Compound, System, Functional, Largest C–Fe–N bond angle [°]
gaseous Fe(CO)4(NMe3)⁺, "doublet, cation of: tetracarbonyl(trimethylamine)iron", ωB97X-D3(BJ), 166